First-principles data

crystal  symmetry  method  relative total energy (P4/mmm phase taken as zero) [meV per atom]
BaCaZr2O6  Imm2  PBE  -46.90
Sr2ZrTiO6  Fm-3m  PBEsol  -14.80